Calculated properties

Ni₂SiO₄ (space group Fd-3m, no. 227), Sn_{Si} center, 1 in every 4 substituted
functional: LDA
total spin magnetic moment of the cell: 16 μB
maximum atom-resolved spin moment: 1.530 μB

Li₄B₂O₅ (space group C2/c, no. 15)
functional: MACE-MPA-0 (machine-learned potential)
ΔHf: -2.40 eV per atom

HfZr3Ga2 (space group Fmm2)
functional: PET-OMAD-S (machine-learned potential)
bulk modulus K: 103 GPa

In₆AlGaP₈ (space group Pm, no. 6)
functional: MACE-MPA-0 (machine-learned potential)
G_Hill: 30.80 GPa
isotropic Young's modulus in the Voigt–Reuss–Hill (VRH) scheme: 80.76 GPa
ω_max(Γ) of the simulation cell: 397.8 cm-1
excess enthalpy over a mechanical mixture of R3m In₃AlP₄ and R3m In₃GaP₄: 0.651 meV atom⁻¹
Poisson's ratio (Hill): 0.311
HV (empirical estimate): 4.651 GPa

IrCuAl4 (space group I422), (100) surface, 6.1 Å film
functional: LDA
workfunction: 4.48 eV

Sb₄SeTe₅ (space group P2/m, no. 10), sheet, N = 3 layers
functional: r2SCAN+D3(BJ)
average electron effective mass: 0.10 m_e

SiGe5N8 (space group Pm), C substituting for N (site 5 of 8), 1 in 16
functional: AM05
total spin magnetic moment of the cell: 0.999 μB
maximum atom-resolved spin moment: 0.374 μB

collapsed tetragonal CaFe2As2 (space group I4/mmm)
functional: GGA-PBEsol
volume: 15.8 Å^3/atom

HfZrTi₂N₄ (space group I4/mmm, no. 139), Ta_{Hf} center, 1 in every 4 substituted
functional: GGA-PBE
DOS within ~0.4 eV of EF: 0.419 states/eV per atom

TaWMo (space group Fmm2, no. 42), (100) face, film 4.7 angstroms in thickness
functional: GGA-PBE
DOS within ~0.2 eV of EF: 1.465 states/eV per atom

Ba₄HfSnPb₂O₁₂ (space group I4/mmm, no. 139)
functional: MACE-MPA-0+D3(BJ) (machine-learned potential)
ΔHf: -2.48 eV per atom

monoclinic In₂Ge₂O₇, (110) face, film 5.2 angstroms in thickness
functional: vdW-DF2
ionization potential (IP): 7.57 eV

SnSO₄ (space group Pnma, no. 62), sheet, 1L
functional: r2SCAN+rVV10
electron affinity χ: 3.68 eV

VSe₂ (space group P-3m1, no. 164), Cuᵢ[0] center, simulation box of 24 atoms
functional: PBE+D3(BJ)
DOS within ~0.4 eV of EF: 0.647 states/eV per atom
total spin magnetic moment of the cell: 0.003 μB
maximum atom-resolved spin moment: 0.496 μB

CsBC₇ (space group Amm2, no. 38)
functional: GGA-PBEsol
volume: 14.6 Å^3/atom

GeSi₂N₄ (space group Pm, no. 6)
functional: GFN1-xTB (tight binding)
theoretical widest gap in the density of states around EF: 3.961 eV
theoretical E_LUMO − E_HOMO: 3.961 eV